DFT results

crystal & space group & theory & calculated Eg,dir − Eg,fund (OT hybrid functional) [eV] \\
\hline
CuHg2BS4 & I-4 & an optimally tuned hybrid (PBE-based, with a spin-orbit correction) & 0.00 \\